First-principles data

hybrid DFT (HSE06) predicts that Ti on Si's site in amorphous Si3N4 (mean over sites) (remark: this method missed its lab check in oxides; a learned potential made the glass; only 1 of 6 sites gave a value) has a vertical trap level above the valence band edge for q = -1 → -2 of 5.14 eV, a vertical transition level (-1 → -2), depth below the conduction band minimum of -0.70 eV, a vertical trap level above the valence band edge for q = -2 → -1 of 0.91 eV and a vertical transition level (-2 → -1), depth below the conduction band minimum of 3.19 eV. hybrid DFT (HSE06) gives P_{O} in melt-quenched amorphous O-Zr (33.3 at.% Zr, balance O) (⟨…⟩ over sites) (remark: this method missed its lab check; a learned potential made the glass) a vertical trap level above the valence band edge for q = 0 → +1 of 2.04 eV, a vertical transition level (0 → +1), depth below the conduction band minimum of 3.17 eV, a vertical trap level above the valence band edge for q = 0 → -1 of 4.28 eV, a vertical transition level (0 → -1), depth below the conduction band minimum of 0.93 eV, a vertical trap level above the valence band edge for q = -1 → 0 of 1.74 eV and a vertical transition level (-1 → 0), depth below the conduction band minimum of 3.47 eV.